Computed values

With r2SCAN meta-GGA, we obtain for MgSrK2P2 [P-4m2, tetragonal] a calculated Eg (direct) of 1.774 eV.
Calculations on Pt2ZnMgO6 [R3, rhombohedral] with r2SCAN+D3(BJ) yield a cell volume per atom of 10.5 Å³ per atom.
Calculations on Ru3AlTa [Cmcm, orthorhombic] with r2SCAN meta-GGA yield a frequency of the lowest Γ-point optical mode (negative values denote imaginary frequencies) of 74.56 1/cm.
With PET-OMat-S (machine-learned potential), we obtain for LiAu3La4 [P4/mmm, tetragonal] an isotropic shear modulus μ (Hill approximation) of 15.81 GPa, a Hill-averaged Young's modulus of 42.31 GPa, a single-crystal elastic constant C11 of 76.54 GPa, a single-crystal elastic constant C12 of 34.15 GPa, a single-crystal elastic constant C13 of 32.50 GPa and a single-crystal elastic constant C33 of 50.37 GPa.
With DFT (PBEsol), we obtain for Sn2CaS3 [I4/mmm, tetragonal] (remark: doubtful) a calculated VBM–CBM gap of 0.18 eV.
Calculations on Al3NP2 [Imm2, orthorhombic] (external pressure of 5 GPa) with HSE06 hybrid DFT yield an a of 3.537 Å, a b of 10.78 Å, a unit cell dimension c of 4.963 Å, a mass density of 2.753 g/cm^3, a nearest-neighbor distance averaged over all atoms of 2.038 Å and a distance from nitrogen to the closest atom in its first coordination shell of 1.883 Å.
Calculations on CsRbI2O6 [Pm, monoclinic] with LAK yield a calculated VBM–CBM gap of 3.61 eV.
With optB88-vdW, we obtain for GaAl2Lu2N5 [R-3m, rhombohedral] a formation energy per atom of -1.32 eV atom⁻¹.
Calculations on AlAsO4 [Cmmm] with PBEsol+D3 yield a CBM effective mass of 0.29 m_e.
With r2SCAN meta-GGA, we obtain for Pt2SrAs2 [I4/mmm, tetragonal] a mean density of states in a window of roughly ±0.2 eV centred on EF of 0.420 states/eV per atom, a Drude plasma energy ħω_p averaged over directions of 4.778 eV, an ab-plane unscreened plasma frequency of 5.093 eV, a ρ0λ averaged over transport directions of 15.81 10⁻¹⁶ Ω m², an ab-plane ρ × λ of 14.71 10⁻¹⁶ Ω m² and a ρλ product along [001] of 18.60 10⁻¹⁶ Ω m².
With PET-MAD-S 1.6 (machine-learned potential), we obtain for Hg3STe2 [Cc, monoclinic] a formation energy per atom of -0.20 eV atom⁻¹.
With GFN1-xTB (tight binding), we obtain for ordered Ge0.3Si0.7 [R3m, rhombohedral] (-0.75% biaxial strain parallel to (0001)) a cell volume per atom of 22.4 Å³ per atom.
With rVV10, we obtain for Mg2Cl3Br [Pmm2] (remark: without LO-TO splitting) a highest optical phonon frequency at Γ of 378 1/cm.
With HSE06 hybrid DFT, we obtain for Rb2NaAgTiS4 [C222] a calculated VBM–CBM gap of 2.85 eV.
Calculations on PdYAs [F-43m, cubic] (lattice fixed to that of YPdSb) with PET-MAD-S 1.6+D3(BJ) (machine-learned potential) (remark: without LO-TO splitting) yield a highest optical phonon frequency at Γ of 154 1/cm.
With DFT (PBEsol), we obtain for BiLa6PSe4 [C2/m, monoclinic] an elastic-constant Debye temperature TD of 253.6 K.